DFT results

Compound & Symmetry & Case & Method & Result \\
\hline
Rb2SnF6 & P-3m1 & - & DFT-PBE & lattice parameter a 6.181 Å; lattice parameter c 4.955 Å; volumetric mass density 4.088 g/cm3; average nearest-neighbor distance 2.227 Å; minimum nearest-neighbour distance 2.000 Å \\
CZTS (Cu$_2$ZnSnS$_4$) & I$\bar{4}$ & magnesium incorporated on the zinc sublattice (MgZn), sublattice concentration 1/4 & DFT-PBEsol & lattice parameter a 5.392 Å; lattice parameter c 10.81 Å; average bond length at the dopant site (4 nearest neighbors) 2.427 Å; relative change in mean atomic volume 1.033 % \\
chromium (Cr) & - & slab cut parallel to the (111) plane, approximately 11 Å thick & DFT-PBEsol & lattice parameter a 3.981 Å; average nearest-neighbor distance 2.325 Å; thickness excluding van der Waals radii 10.11 Å \\
ScInGaN$_3$ & P3m1 & - & DFT-PBE & lattice parameter a 3.428 Å; lattice parameter c 8.355 Å \\